Calculations on NbS$_8$Ta$_2$V (Pmm2) with TM yield a N(E) within ~0.4 eV of E$_F$ of 0.515 states/eV per atom, a DOS spin polarization near E$_F$ of -9.35 % and a max. atomic spin moment m$_s$ of 1.156 μ_B.